crystal	symmetry	functional	mean distance from the Ru site to its 12 nearest neighbours [Å]
NiPtRu2	C2/m	DFT (PBE)	2.679